- CrV$_{16}$O$_{41}$ (space group Pmm2, #25): r²SCAN+U+rVV10 cell volume per atom 12.2 A^3/atom
- TiAu9 (space group C2/m): r²SCAN D(E$_{F}$) with spin-orbit interaction 0.43 per eV per atom